crystal, symmetry, theory, volume per atom [Å3/atom]
Cs4Te2Se3S, "Pm, monoclinic", r2SCAN+rVV10, 36.6
Po5Te4I, "R-3m, rhombohedral", r2SCAN+rVV10, 35.3